First-principles data

the reaction SiH2I2* → SiH2I* + I* on Si-terminated C54-TiSi2(111) precovered with 4.4 CH3CH(CH3)O per nm², 1.36 nm² cell
functional: harmonic transition-state theory on rev-vdW-DF2
remark: this method missed its lab check on clean surfaces' barriers; the surface itself rearranges; the layer rearranges into a higher form than its reference, and a lower one may exist; the layer has a lower arrangement that the search missed; counts from the reactant's rearranged layer; the top may be too high, as its layer is in a higher form than the reactant's; the search may have missed a lower arrangement of the layer; getting through the layer probably has a higher barrier; no saddle, and the path may rise further
common logarithm of the rate constant of the back reaction in s⁻¹ per site, at 300 °C and unit coverages: 2.5

non-crystalline In–Ga–Zn oxide with [In]:[Ga]:[Zn] = 2:3:1, Ga atom (bonded to 5 O at 1.85 to 2.06 Å), melt-quench model no. 5, without defects
functional: HSE06 on r2SCAN geometries
remark: such values missed their lab check; a learned potential made the glass
nuclear quadrupole coupling constant C_Q of ⁷¹Ga: -14.7 MHz

W (space group Pm-3n), Ir migration by the vacancy mechanism, on W's site, paired with a vacancy of W
functional: r²SCAN
remark: this method missed its lab check on differences between solutes
Q with thermal equilibrium vacancies: 7.01 eV
activation energy of diffusion at a fixed vacancy concentration: 3.25 eV

silanol-terminated SiO2 (α-cristobalite, (101) face) with 4.9 single ≡Si–OH sites per nm², C atom (in C8H21N2Sn; bonded to 3 C and Sn) of the adsorbed product of the step O-H* + Sn(tBu)(NMe2)3 → O-Sn(tBu)(NMe2)2* + HNMe2, surface coverage 0.61 nm⁻²
functional: HSE06 ΔSCF on r2SCAN+rVV10 geometries
remark: not checked against measurements; the product may have lower forms
core-level C 1s binding-energy shift (relative to C bonded to 3 C and Sn in gaseous Sn(tBu)(NMe2)3): 0.76 eV

hydroxylated wurtzite ZnO(0001), with 5.6 bridging OH per nm², surface Zn atom (bonded to 4 O; 1.3 Å below the adsorbate-free surface's top heavy atom; one of 4 alike) beside intact adsorbed C2H4, coverage 0.92 per nm²
functional: r2SCAN on r2SCAN+rVV10 geometries
remark: the slab has an unscreened polarization field; a bond of the surface opens
ground-state Bader charge of Zn: 1.29 e
Bader charge on core-ionised Zn, counting the hole's positive charge: 1.87 e
range of initial-state Zn 2p3/2 core-level shifts among like atoms (max − min): 0.27 eV

the second intermediate in the aqueous cleavage of the Si-N bond of Si(NH2)2(OH)-NH2 (a cluster model of silicon nitride) by OH⁻ with N(CH3)4⁺, 3 further explicit waters, etchant at 1 mol/L, its parts already together, associative path; at this point: adduct
functional: B3LYP-D4/C-PCM
Si-N bond distance (bond to the leaving group): 2.155 angstrom

ZrF4⁻ formation from gaseous ZrF4(PH3) by electron-induced dipolar dissociation with loss of PH3⁺
functional: CCSD(T)//ωB97X-D3(BJ)
remark: not checked against measurements
thermochemical onset at 0 K: 9.65 eV

gaseous [InH3]2, name: indium trihydride dimer
functional: binary-encounter-Bethe (BEB) theory on G0W0 levels//ωB97X-D3(BJ)
remark: this method missed its lab check
maximum total electron-impact ionization cross section: 11.1 Å²

NH2/NH-terminated β-Si3N4(0001) (6.0 NH2/nm², 6.0 NH/nm²), etch step (*N)2(*NH)Si(SH) + HCl(g) → (*N)2(*NH)SiCl + H2S(g) (HCl replacing SH), periodic slab with a lateral area of 1.50 nm²
functional: transition-state theory on rev-vdW-DF2//r2SCAN+rVV10
remark: r2SCAN+rVV10 missed its lab check on barriers; a higher saddle may lie on the way; a lower path may exist; a proton is already shared or passed in the adsorbed state; the saddle may be that of another motion
log10 of the rate constant in s⁻¹ for reaction from the adsorbed state at 25 °C: -18.8
log10 of the rate constant in s⁻¹ for reaction from the adsorbed state at 250 °C: -4.6
log10 of the rate constant in s⁻¹ for reaction from the adsorbed state at 600 °C: 3.0

interfacial Ge dangling bond (Si₂Ge back-bonds) at SiO2 on unstrained Si0.75Ge0.25(001), 0.9 Å into the Si0.75Ge0.25 from interface 1, total charge 0, reaction: Ge• + HCl → Ge-Cl + H
functional: r²SCAN
remark: one path at one site in one model; the released atom ends up bonded, not free; an end point may not be fully relaxed; the path dips below its end; the products have a lower arrangement; not checked against measurements
energy change from the isolated neutral dangling bond and gaseous HCl to the final state: 0.57 eV

ZnGaInO4 (space group P2/m, no. 10), Li–F defect pair (Li_Zn–F_i), Ga and Zn ordered in rows, charge -1, spin 1/2, about C1 symmetry, nucleus: F with 1 Li at 1.80 Å, 1 Ga at 1.87 Å and 1 Zn at 2.13 Å, part of the defect, 2.19 Å from the atom with the most spin
functional: HSE06
remark: in a test radical the isotropic part was over 25% off the all-electron value
isotropic part of the fluorine-19 hyperfine coupling: 120 MHz
anisotropic ¹⁹F hyperfine constant b (A∥ = a + 2b): 131 MHz

As vacancy near the heterointerface of In0.5Ga0.5P grown pseudomorphically on GaAs(001), 7.7-Å depth into GaAs relative to interface 1, bonded to 4 Ga atoms
functional: HSE06
remark: one site in one model; the defect moves or rebonds away from this site
spin-only total magnetic moment of the supercell, charge state -3: 0.00 μB
minimum gallium–gallium separation across the vacancy in the -3 charge state: 2.41 angstrom

amorphous TeO2, reaction Te-O + NH3 → Te-NH2 + H-O of one molecule with one Te-O bond, at one 1.99 Å bond picked as typical, with the attacked Te bonded to 4 O, and the leaving O to 2 Te at an angle of 123° to the bond, at the transition state
functional: r2SCAN+rVV10
remark: a learned potential made the glass; the attacked bond doesn't fully break
imaginary-mode wavenumber with the rest of the host held rigid: 458 cm⁻¹
interatomic distance from the attacked Te center to the leaving-group O: 2.50 angstrom
separation between the Te under attack and the incoming molecule's N: 2.10 angstrom
distance between the N of the molecule and the transferred H: 1.32 angstrom
distance of the transferred hydrogen atom from the leaving oxygen atom: 1.14 angstrom

homogeneous gas-phase protolytic reaction between Pt(CH3)2(CO)2 and N2H4 producing Pt(NH2NH)(CH3)(CO)2 and CH4
functional: transition-state theory with Eckart tunneling on ωB97M-V//ωB97X-D3(BJ)
remark: this method missed its lab check on rates
log10 k_HPL at 100 °C (k in cm³/molecule/s): -38.8
log10 k_HPL at 200 °C (k in cm³/molecule/s): -33.9
log10 k_HPL at 300 °C (k in cm³/molecule/s): -30.5
log10 k_HPL at 400 °C (k in cm³/molecule/s): -28.0

Ir (space group Fm-3m, no. 225), random distribution of Mo on the Ir sublattice, 2.9 defects per 100 lattice sites, static lattice, directionally averaged
functional: r2SCAN + Kubo-Greenwood on PBEsol geometries
remark: spin-orbit coupling, which is left out, would probably raise it
electrical resistivity in the T → 0 limit: 5.5 uOhm cm
residual electrical resistivity normalized by defect concentration: 1.9 μΩ cm per % of sites

amorphous oxide of Ga and Zn in the atomic ratio 5:1, Zn atom (bonded to 4 O at 1.92 to 2.00 Å), melt-quench model no. 5, without defects
functional: HSE06 on r2SCAN geometries
remark: such values missed their lab check; a learned potential made the glass; the sign means little, as η is near 1
QCC C_Q for Zn-67: -13.5 MHz